Compound & Case & Functional & Remark & Result \\
\hline
clean RuO$_{2}$(110) & ordered monolayer of the carboxylic acid C7H6O2 (R-COOH → RCOO* + H*, R = phenyl, H* on a surface anion), 3.4 molecules per nm², 2 per cell & rev-vdW-DF2 & not checked against measurements; r2SCAN+rVV10's magnetism here may be an artefact; without spin, though the layer may be magnetic & per-molecule reaction energy ΔE$_{r}$ (from the uncoated surface and gaseous reactant, ΔE$_{r}$ < 0 favorable) -2.57 eV; reaction energy per unit area relative to the uncoated surface and gas-phase molecules (negative = favorable) -8.7 eV/nm² \\
clean NiAl(110) & ordered monolayer of the carboxylic acid C13H26O2 (R-COOH → RCOO* + ½ H2, R = dodecyl), 3.46 molecules per nm², 2 per cell & rev-vdW-DF2 & not checked against measurements & per-molecule reaction energy ΔE$_{r}$ (from the uncoated surface and gaseous reactant, ΔE$_{r}$ < 0 favorable) -2.43 eV; reaction energy per unit area relative to the uncoated surface and gas-phase molecules (negative = favorable) -8.4 eV/nm²; bare-surface work function Φ$_{0}$ 4.89 eV \\
clean copper (110) surface & ordered monolayer of the carboxylic acid C11H5F17O2 (R-COOH → RCOO* + ½ H2, R = 1H,1H,2H,2H-perfluorodecyl), 3.72 molecules per nm², 2 per cell & optB88-vdW on rev-vdW-DF2 geometries & not checked against measurements; a thicker slab binds a little more weakly & per-molecule reaction energy ΔE$_{r}$ (from the uncoated surface and gaseous reactant, ΔE$_{r}$ < 0 favorable) -2.25 eV \\
clean tantalum (110) surface & ordered monolayer of the alcohol C12H26O (R-OH → RO* + ½ H2, R = dodecyl), 5.21 molecules per nm², 2 per cell & BEEF-vdW on rev-vdW-DF2 geometries & not checked against measurements & per-molecule reaction energy ΔE$_{r}$ (from the uncoated surface and gaseous reactant, ΔE$_{r}$ < 0 favorable) -2.54 eV; bare-surface work function Φ$_{0}$ 5.01 eV \\
clean nickel (111) surface & ordered monolayer of the alkyne C8H6 (R-C≡CH → RCC* + ½ H2, R = phenyl), 3.21 molecules per nm², 1 per cell & rev-vdW-DF2 & not checked against measurements & per-molecule reaction energy ΔE$_{r}$ (from the uncoated surface and gaseous reactant, ΔE$_{r}$ < 0 favorable) -2.21 eV; reaction energy per unit area relative to the uncoated surface and gas-phase molecules (negative = favorable) -7.1 eV/nm²; bare-surface work function Φ$_{0}$ 5.36 eV \\
bare GaN(10-10) & ordered monolayer of the carboxylic acid C12H25NO2 (R-COOH → RCOO* + H*, R = 11-aminoundecyl, H* on a surface anion), 4.06 molecules per nm², 2 per cell & r2SCAN+rVV10 on rev-vdW-DF2 geometries & not checked against measurements & per-molecule reaction energy ΔE$_{r}$ (from the uncoated surface and gaseous reactant, ΔE$_{r}$ < 0 favorable) -4.26 eV \\
clean alpha-Al$_{2}$O$_{3}$ (1-102) & ordered monolayer of the alcohol C12H26O (R-OH → RO* + H*, R = dodecyl, H* on a surface anion), 4.11 molecules per nm², 1 per cell & optB88-vdW on rev-vdW-DF2 geometries & not checked against measurements & per-molecule reaction energy ΔE$_{r}$ (from the uncoated surface and gaseous reactant, ΔE$_{r}$ < 0 favorable) -3.25 eV \\
clean molybdenum (110) surface & ordered monolayer of the thiol C6HF5S (R-SH → RS* + ½ H2, R = pentafluorophenyl), 2.86 molecules per nm², 1 per cell & rev-vdW-DF2 & not checked against measurements; a packing with broken molecules is lower, so the layer may not last & per-molecule reaction energy ΔE$_{r}$ (from the uncoated surface and gaseous reactant, ΔE$_{r}$ < 0 favorable) -2.60 eV; reaction energy per unit area relative to the uncoated surface and gas-phase molecules (negative = favorable) -7.4 eV/nm² \\
bare TiO$_{2}$(110) in the rutile structure & ordered monolayer of the amine C12H27N (R-NH2 → RNH2*, R = dodecyl), 3.49 molecules per nm², 2 per cell & optB88-vdW on rev-vdW-DF2 geometries & not checked against measurements; sensitive to the slab's thickness & per-molecule reaction energy ΔE$_{r}$ (from the uncoated surface and gaseous reactant, ΔE$_{r}$ < 0 favorable) -2.60 eV \\
clean iridium (111) surface & ordered monolayer of the carboxylic acid C9H18O2 (R-COOH → RCOO* + ½ H2, R = octyl), 4.49 molecules per nm², 2 per cell & rev-vdW-DF2 & not checked against measurements; a thicker slab probably binds a little more strongly & per-molecule reaction energy ΔE$_{r}$ (from the uncoated surface and gaseous reactant, ΔE$_{r}$ < 0 favorable) -1.35 eV; reaction energy per unit area relative to the uncoated surface and gas-phase molecules (negative = favorable) -6.1 eV/nm² \\
clean rhodium (111) surface & ordered monolayer of the phosphonic acid C2H7O3P (R-PO(OH)2 → RPO3H* + ½ H2, R = ethyl), 3.22 molecules per nm², 1 per cell & r2SCAN+rVV10 on rev-vdW-DF2 geometries & not checked against measurements & per-molecule reaction energy ΔE$_{r}$ (from the uncoated surface and gaseous reactant, ΔE$_{r}$ < 0 favorable) -1.87 eV; bare-surface work function Φ$_{0}$ 5.25 eV \\
hydroxylated (0001) surface of α-quartz SiO$_{2}$ (geminal silanols, 9.7 OH/nm²) & ordered monolayer of the aminosilane C22H49NSi (O-H* + R-SiMe2(NMe2) → O-SiMe2R* + HNMe2, R = octadecyl), 3.25 molecules per nm², 2 per cell & rev-vdW-DF2 & not checked against measurements & per-molecule reaction energy ΔE$_{r}$ (from the uncoated surface and gaseous reactant, ΔE$_{r}$ < 0 favorable) -1.49 eV; reaction energy per unit area relative to the uncoated surface and gas-phase molecules (negative = favorable) -4.9 eV/nm² \\
clean aluminum (111) surface & ordered monolayer of the phosphonic acid C4H11O3P (R-PO(OH)2 → RPO3* + H2, R = butyl), 4.15 molecules per nm², 2 per cell & r2SCAN+rVV10 on rev-vdW-DF2 geometries & not checked against measurements; a thicker slab binds a little more weakly & per-molecule reaction energy ΔE$_{r}$ (from the uncoated surface and gaseous reactant, ΔE$_{r}$ < 0 favorable) -3.58 eV \\
clean platinum (111) surface & ordered monolayer of the alkyne C14H26 (R-C≡CH → RCC* + ½ H2, R = dodecyl), 4.28 molecules per nm², 2 per cell & BEEF-vdW on rev-vdW-DF2 geometries & not checked against measurements & per-molecule reaction energy ΔE$_{r}$ (from the uncoated surface and gaseous reactant, ΔE$_{r}$ < 0 favorable) -1.40 eV; bare-surface work function Φ$_{0}$ 5.92 eV \\
clean TiC(100) & ordered monolayer of the phosphonic acid C8H19O3P (R-PO(OH)2 → RPO3H* + ½ H2, R = octyl), 4.29 molecules per nm², 2 per cell & r2SCAN+rVV10 on rev-vdW-DF2 geometries & not checked against measurements & per-molecule reaction energy ΔE$_{r}$ (from the uncoated surface and gaseous reactant, ΔE$_{r}$ < 0 favorable) -2.49 eV; bare-surface work function Φ$_{0}$ 4.55 eV \\
bare GeO$_{2}$(110) in the rutile structure & ordered monolayer of the phosphonic acid C8H19O3P (R-PO(OH)2 → RPO3H* + H*, R = octyl, H* on a surface anion), 3.74 molecules per nm², 2 per cell & optB88-vdW on rev-vdW-DF2 geometries & not checked against measurements; sensitive to the slab's thickness; a proton has passed between the heads, so the equation gives their average form & per-molecule reaction energy ΔE$_{r}$ (from the uncoated surface and gaseous reactant, ΔE$_{r}$ < 0 favorable) -3.47 eV \\
clean silver (111) surface & ordered monolayer of the phosphonic acid C11H25O4P (R-PO(OH)2 → RPO3H* + ½ H2, R = 11-hydroxyundecyl), 3.97 molecules per nm², 2 per cell & r2SCAN+rVV10 on rev-vdW-DF2 geometries & not checked against measurements & per-molecule reaction energy ΔE$_{r}$ (from the uncoated surface and gaseous reactant, ΔE$_{r}$ < 0 favorable) -2.34 eV; bare-surface work function Φ$_{0}$ 4.55 eV \\
bare monoclinic ZrO2(-111) & ordered monolayer of the carboxylic acid C13H10O2 (R-COOH → RCOO* + H*, R = biphenyl-4-yl, H* on a surface anion), 2.25 molecules per nm², 1 per cell & rev-vdW-DF2 & not checked against measurements & per-molecule reaction energy ΔE$_{r}$ (from the uncoated surface and gaseous reactant, ΔE$_{r}$ < 0 favorable) -2.85 eV; reaction energy per unit area relative to the uncoated surface and gas-phase molecules (negative = favorable) -6.4 eV/nm² \\
clean RuAl(110) & ordered monolayer of the phosphonic acid C12H24F3O3P (R-PO(OH)2 → RPO3H* + ½ H2, R = 12,12,12-trifluorododecyl), 3.19 molecules per nm², 2 per cell & optB88-vdW on rev-vdW-DF2 geometries & not checked against measurements; r2SCAN+rVV10's magnetism here may be an artefact & per-molecule reaction energy ΔE$_{r}$ (from the uncoated surface and gaseous reactant, ΔE$_{r}$ < 0 favorable) -3.51 eV \\
β-Si3N4(0001) with 6.0 OH and 6.0 NH per nm² & ordered monolayer of the aminosilane C11H19NSi (O-H* + R-SiMe2(NMe2) → O-SiMe2R* + HNMe2, R = benzyl), 2 molecules per nm², 1 per cell & BEEF-vdW on rev-vdW-DF2 geometries & not checked against measurements; the uncoated surface has a lower, rebuilt form & per-molecule reaction energy ΔE$_{r}$ (from the uncoated surface and gaseous reactant, ΔE$_{r}$ < 0 favorable) -1.22 eV \\
clean AlN(10-10) & ordered monolayer of the carboxylic acid C3H6O2 (R-COOH → RCOO* + H*, R = ethyl, H* on a surface anion), 3.24 molecules per nm², 1 per cell & optB88-vdW on rev-vdW-DF2 geometries & not checked against measurements & per-molecule reaction energy ΔE$_{r}$ (from the uncoated surface and gaseous reactant, ΔE$_{r}$ < 0 favorable) -4.84 eV \\
bare (0001) surface of θ-TaN ending in an Ta layer & ordered monolayer of the carboxylic acid C19H38O2 (R-COOH → RCOO* + ½ H2, R = octadecyl), 5.38 molecules per nm², 2 per cell & r2SCAN+rVV10 on rev-vdW-DF2 geometries & not checked against measurements; the uncoated surface has a lower, rebuilt form; a carboxylate has bent over, and binds through its carbon too & per-molecule reaction energy ΔE$_{r}$ (from the uncoated surface and gaseous reactant, ΔE$_{r}$ < 0 favorable) -4.41 eV \\
clean cobalt (0001) surface & ordered monolayer of the phosphonic acid C12H24F3O3P (R-PO(OH)2 → RPO3H* + ½ H2, R = 12,12,12-trifluorododecyl), 3.17 molecules per nm², 1 per cell & optB88-vdW on rev-vdW-DF2 geometries & not checked against measurements & per-molecule reaction energy ΔE$_{r}$ (from the uncoated surface and gaseous reactant, ΔE$_{r}$ < 0 favorable) -3.09 eV \\
bare WC(0001), ending in W & ordered monolayer of the carboxylic acid C19H38O2 (R-COOH → RCOO* + ½ H2, R = octadecyl), 5.47 molecules per nm², 2 per cell & r2SCAN+rVV10 on rev-vdW-DF2 geometries & not checked against measurements; a carboxylate has bent over, and binds through its carbon too & per-molecule reaction energy ΔE$_{r}$ (from the uncoated surface and gaseous reactant, ΔE$_{r}$ < 0 favorable) -3.60 eV \\
clean MgO(100) & ordered monolayer of the amine C6H7N (R-NH2 → RNH2*, R = phenyl), 3.25 molecules per nm², 2 per cell & rev-vdW-DF2 & not checked against measurements & per-molecule reaction energy ΔE$_{r}$ (from the uncoated surface and gaseous reactant, ΔE$_{r}$ < 0 favorable) -0.94 eV; reaction energy per unit area relative to the uncoated surface and gas-phase molecules (negative = favorable) -3.1 eV/nm² \\
OH-terminated 4H-SiC(0001), one OH per outermost Si atom & ordered monolayer of the aminosilane C15H33NSi (O-H* + R-SiMe2(NMe2) → O-SiMe2R* + HNMe2, R = undec-10-enyl), 2.44 molecules per nm², 1 per cell & rev-vdW-DF2 & not checked against measurements; on the hexagonally stacked one of this polytype's two terraces & per-molecule reaction energy ΔE$_{r}$ (from the uncoated surface and gaseous reactant, ΔE$_{r}$ < 0 favorable) -0.78 eV; reaction energy per unit area relative to the uncoated surface and gas-phase molecules (negative = favorable) -1.9 eV/nm² \\
bare SnO$_{2}$(110) in the rutile structure & ordered monolayer of the carboxylic acid C12H24O2 (R-COOH → RCOO* + H*, R = undecyl, H* on a surface anion), 4.66 molecules per nm², 2 per cell & rev-vdW-DF2 & not checked against measurements; sensitive to the slab's thickness; not every molecule is bonded to the surface; protons moved, so the layer isn't quite the equation's product & per-molecule reaction energy ΔE$_{r}$ (from the uncoated surface and gaseous reactant, ΔE$_{r}$ < 0 favorable) -2.66 eV; reaction energy per unit area relative to the uncoated surface and gas-phase molecules (negative = favorable) -12.4 eV/nm² \\
clean gold (111) surface & ordered monolayer of the alkyne C14H26 (R-C≡CH → RCC* + ½ H2, R = dodecyl), 3.92 molecules per nm², 2 per cell & rev-vdW-DF2 & not checked against measurements; without the herringbone reconstruction & per-molecule reaction energy ΔE$_{r}$ (from the uncoated surface and gaseous reactant, ΔE$_{r}$ < 0 favorable) -0.74 eV; reaction energy per unit area relative to the uncoated surface and gas-phase molecules (negative = favorable) -2.9 eV/nm²; bare-surface work function Φ$_{0}$ 5.49 eV \\
bare tetragonal SrTiO3(001), SrO-ended & ordered monolayer of the carboxylic acid C19H38O2 (R-COOH → RCOO* + H*, R = octadecyl, H* on a surface anion), 3.3 molecules per nm², 1 per cell & r2SCAN+rVV10 on rev-vdW-DF2 geometries & not checked against measurements & per-molecule reaction energy ΔE$_{r}$ (from the uncoated surface and gaseous reactant, ΔE$_{r}$ < 0 favorable) -3.91 eV \\
clean wurtzite ZnO(10-10) slab & ordered monolayer of the amine C8H19N (R-NH2 → RNH2*, R = octyl), 4.47 molecules per nm², 3 per cell & optB88-vdW on rev-vdW-DF2 geometries & not checked against measurements & per-molecule reaction energy ΔE$_{r}$ (from the uncoated surface and gaseous reactant, ΔE$_{r}$ < 0 favorable) -2.21 eV \\
clean TiN(100) & ordered monolayer of the carboxylic acid C7HF5O2 (R-COOH → RCOO* + ½ H2, R = pentafluorophenyl), 3.2 molecules per nm², 2 per cell & rev-vdW-DF2 & not checked against measurements & per-molecule reaction energy ΔE$_{r}$ (from the uncoated surface and gaseous reactant, ΔE$_{r}$ < 0 favorable) -2.66 eV; reaction energy per unit area relative to the uncoated surface and gas-phase molecules (negative = favorable) -8.5 eV/nm²; bare-surface work function Φ$_{0}$ 3.18 eV \\
bare W(110) & ordered monolayer of the phosphonic acid C6H2F5O3P (R-PO(OH)2 → RPO3H* + ½ H2, R = pentafluorophenyl), 4.04 molecules per nm², 2 per cell & BEEF-vdW on rev-vdW-DF2 geometries & not checked against measurements & per-molecule reaction energy ΔE$_{r}$ (from the uncoated surface and gaseous reactant, ΔE$_{r}$ < 0 favorable) -2.53 eV; bare-surface work function Φ$_{0}$ 5.07 eV \\